Task: estimate the PET-OMat-S+D3(BJ) (machine-learned potential) result for the chalcopyrite ZnSnN₂ (110) surface (8.4-Å-thick slab).
Answer: specific surface energy 1.81 J/m^2

Task: estimate the GGA-PBEsol result for the BaNiO₂ (100) surface (Cmcm) (11.3-Å-thick slab).
Answer: specific surface energy 1.09 J/m^2

Task: estimate the GGA-PBEsol result for the AgSn₅ (100) surface (Cmmm) (5.0-Å-thick slab).
Answer: specific surface energy 0.34 J/m^2

Q: What does r²SCAN give for the VW₂Cr₃ (101) surface (P4/mmm) (11.2-Å-thick slab)?
A: The specific surface energy is 3.87 J/m^2.

Q: What does GGA-PBEsol give for the (110) surface of TaFe (Pm-3m) (8.6 Å film)?
A: The specific surface energy is 2.58 J/m^2.

Q: What does PET-OMat-S (machine-learned potential) give for the Cd₂ZnS₃ (100) surface (Pmn2₁) (8.0-Å-thick slab)?
A: The specific surface energy is 0.33 J/m^2.

Q: What does r²SCAN give for the Hf₄NiGe₄ (110) surface (C2/m) (10.4-Å-thick slab)?
A: The specific surface energy is 2.13 J/m^2.

Task: estimate the r²SCAN result for the V₅Ru₆Zn (010) surface (Cmmm) (6.3-Å-thick slab).
Answer: specific surface energy 2.94 J/m^2

Q: What does GGA-PBEsol give for the ZnAlNO (100) surface (Pca2₁) (11.0-Å-thick slab)?
A: The specific surface energy is 1.63 J/m^2.

Task: estimate the rev-vdW-DF2 result for the Pd₆AuSb₂ (010) surface (C2/m) (4.1-Å-thick slab) (remark: doubtful: it includes the strain energy of another functional's geometry).
Answer: specific surface energy 1.22 J/m^2

Task: estimate the optPBE-vdW result for the PbCuF₄ (010) surface (C2/m) (11.5-Å-thick slab) (remark: doubtful: it includes the strain energy of another functional's geometry).
Answer: specific surface energy 0.46 J/m^2

Task: estimate the HISS result for the YScCSe (112̄0) surface (R3m) (7.1-Å-thick slab) (remark: doubtful: it includes the strain energy of another functional's geometry).
Answer: specific surface energy 1.33 J/m^2